[HSE06, with r2SCAN's spin-orbit correction] CaSnN₂ in Pca2₁: theoretical band gap in the photodiode = 2.14 eV
[DFT-r2SCAN] Cs₂HfWB₂O₉ in Pna2₁: volume = 18.6 Å³/atom